Simulation summary

Calculations on the (11-20) surface of PbSbAsO6 [P312] (5.1 Å film) with GGA-PBEsol yield a computed band gap of 2.8 eV.